With r²SCAN, we obtain for polar orthorhombic Hf₀.₅Zr₀.₅O₂ (space group 29) with cation-site Sr at 3.12% and compensating O vacancies on 1.56% of the O sublattice ((111) film, +2% biaxial strain, one Zr₁₆Hf₁₅SrO₆₃ SQS, lowest-barrier unconstrained switching path found, 32 f.u.) (remark: not checked against measurements) an activation barrier for ferroelectric switching of 23.0 meV per formula unit.
With r2SCAN+rVV10, we obtain for boron- and yttrium-codoped wurtzite AlN, with 8.33% and 8.33% of cation sites occupied, respectively (zero stress, one Al₄₀B₄Y₄N₄₈ SQS supercell, best unconstrained minimum-energy path found for switching 48 f.u.) (remark: not checked against measurements) an activation barrier for ferroelectric switching of 71.9 meV per formula unit.
With r2SCAN+rVV10, we obtain for polar orthorhombic ZrO₂ (space group 29) with cation-site Ga at 6.25% and compensating O vacancies on 1.56% of the O sublattice ((001) layer under equibiaxial strain of 0%, one Zr₃₀Ga₂O₆₃ special quasi-random cell, domain-wall-free switching through Pbcm with oxygen displaced across the cation layers) (remark: not checked against measurements) an activation barrier for ferroelectric switching of 128.8 meV per formula unit, a ΔE between final and initial polarization states, E_final − E_initial, with dopants kept on their original sites of 10.1 meV per formula unit and a c-axis spontaneous polarization, half the polarization change on switching of 71.6 μC/cm².
With r²SCAN, we obtain for wurtzite ZnO with Na on 4.17% of the cation sites and B on 4.17% of the cation sites (stress-free, one quasi-random Zn44Na2B2O48 cell, lowest unconstrained path found for polarization reversal in 48 formula units) (remark: not checked against measurements) an activation barrier for ferroelectric switching of 52.3 meV per formula unit.
Calculations on polar orthorhombic (Pca21) HfO2 with Mg on 6.25% of the cation sites and Ta on 12.5% of the cation sites (stress-free, one quasi-random Hf26Ta4Mg2O64 cell, uniform polarization reversal with the polar and spacer layers swapping roles) with r²SCAN (remark: not checked against measurements) yield an activation barrier for ferroelectric switching of 37.8 meV per formula unit, a ΔE between final and initial polarization states, E_final − E_initial, with dopants kept on their original sites of 1.5 meV per formula unit and a c-axis spontaneous polarization, half the polarization change on switching of 50.5 μC/cm².
Calculations on beryllium- and hafnium-codoped wurtzite GaN, with 4.17% and 4.17% of cation sites occupied, respectively (0 GPa, one Ga₄₄Be₂Hf₂N₄₈ quasirandom supercell, spatially uniform +P to −P switching through P6_3/mmc) with HSE06 on r2SCAN+rVV10 geometries (remark: not checked against measurements) yield an activation barrier for ferroelectric switching of 430.2 meV per formula unit.
With r²SCAN, we obtain for polar orthorhombic (Pca21) ZrO2 with Mg on 3.12% of the cation sites and Nb on 6.25% of the cation sites (stress-free, one quasi-random Zr29Nb2MgO64 cell, uniform polarization reversal with the polar and spacer layers swapping roles) (remark: not checked against measurements; another path to the same state is lower) an activation barrier for ferroelectric switching of 62.6 meV per formula unit.
Calculations on ZnO:Se (wurtzite, 8.33% of anion sites substituted) (free of stress, Zn₄₈O₄₄Se₄ per cell, coherent 180° polarization switching through the hexagonal layered form) with HSE06 on r2SCAN+rVV10 geometries (remark: not checked against measurements) yield an activation barrier for ferroelectric switching of 190.7 meV per formula unit.